Relaxed structures from a DFT study of the aqueous oxidation of the Si-H bond of SiF3-H by H2O2 with HCl; 3 further explicit waters, its parts already together, multistep oxidation

They can include metastable forms and fragments. Learned potentials proposed many of the starting structures.

The reactants' complex (1 Cl, 3 F, 10 H, 5 O and 1 Si atoms, singlet), relaxed in B3LYP-D4 in a continuum of water:
20
pbc="F F F"
F 0.151 1.578 3.041
Si -0.49 0.428 2.129
F -1.497 1.127 1.108
F -1.468 -0.318 3.165
H 0.484 -0.526 1.65
O 0.98 1.714 0.393
O 2.383 1.428 0.278
Cl 2.649 -1.606 -0.248
O 0.005 -1.281 -1.5
O -1.686 -1.69 0.386
O -0.044 1.256 -2.106
H -1.665 -2.608 0.702
H 2.424 0.437 0.169
H -0.699 -1.455 -0.772
H -0.923 1.639 -2.264
H -0.053 -0.307 -1.775
H -2.61 -1.526 0.138
H 0.926 -1.416 -1.071
H 0.645 1.635 -0.537
H 0.489 1.491 -2.884

The products' complex (1 Cl, 3 F, 10 H, 5 O and 1 Si atoms, singlet), relaxed in B3LYP-D4 in a continuum of water:
20
pbc="F F F"
F 2.323 -2.171 1.573
Si 1.022 -1.229 1.277
F 0.417 -1.582 2.821
F 1.646 -0.887 -0.265
H -1.107 -1.168 -0.583
O -1.583 -0.603 -1.301
O -0.342 -1.892 0.544
Cl -2.851 1.634 0.219
O 0.528 0.69 -2.136
O 1.082 0.418 1.63
O 0.082 2.131 -0.001
H -2.098 0.12 -0.804
H -0.99 -2.259 1.166
H 0.29 1.743 -0.911
H 0.838 0.917 -3.028
H 1.191 0.093 -1.729
H 0.804 0.643 2.532
H 0.515 1.486 0.675
H -0.843 -0.123 -1.795
H -0.926 2.039 0.115

An intermediate (1 Cl, 3 F, 10 H, 5 O and 1 Si atoms, singlet), relaxed in B3LYP-D4 in a continuum of water:
20
pbc="F F F"
F 2.077 -0.164 -0.102
Si 2.037 -0.482 1.507
F 3.627 -0.047 1.719
F 2.313 -2.052 1.802
H 1.523 0.482 2.48
O -1.753 -0.961 -1.308
O -1.058 -2.122 -0.827
Cl -2.23 0.826 1.225
O -0.587 2.642 -0.695
O 0.201 -0.989 1.302
O 0.236 0.664 -1.948
H -2.017 -0.466 -0.479
H -1.774 -2.77 -0.686
H -1.16 3.226 -1.218
H -0.098 1.56 -1.464
H -1.18 2.2 -0.036
H -0.513 -0.292 1.384
H -0.102 -1.583 0.567
H -0.518 0.006 -1.827
H 0.977 0.322 -1.396

An intermediate (1 Cl, 3 F, 10 H, 5 O and 1 Si atoms, singlet), relaxed in B3LYP-D4 in a continuum of water:
20
pbc="F F F"
F -3.071 -1.775 0.105
Si -2.502 -0.299 -0.288
F -1.476 -0.374 -1.571
F -3.816 0.022 -1.28
H -2.714 0.936 0.493
O -1.113 -0.493 0.873
O -0.315 -1.683 0.653
Cl 3.05 0.504 2.149
O 0.48 1.496 0.994
O 2.013 -0.97 -0.242
O 0.997 1.041 -1.56
H 0.711 1.568 0.02
H -0.319 -2.105 1.532
H 2.473 -0.528 0.55
H -0.169 0.686 1.027
H 1.338 1.222 1.467
H 1.755 -0.22 -0.873
H 1.121 -1.312 0.121
H 1.408 1.575 -2.258
H 0.148 0.71 -1.911

The products' complex (1 Cl, 3 F, 10 H, 5 O and 1 Si atoms, singlet), relaxed in B3LYP-D4 in a continuum of water:
20
pbc="F F F"
F -3.122 0.717 -0.375
Si -2.04 -0.29 -1.046
F -2.903 -0.349 -2.474
F -2.178 -1.895 -0.838
H -0.743 0.471 -2.702
O 1.999 0.616 1.318
O -0.672 0.326 -1.745
Cl -0.413 2.186 2.104
O 1.903 0.984 -1.147
O -1.209 -0.282 0.599
O 0.883 -1.785 1.244
H 1.687 -0.336 1.395
H 0.959 0.772 -1.361
H 1.238 1.183 1.677
H 2.014 0.808 0.274
H 2.029 1.914 -1.395
H -0.46 -0.919 0.791
H -1 0.586 1.068
H 1.252 -2.379 0.569
H 0.777 -2.327 2.044
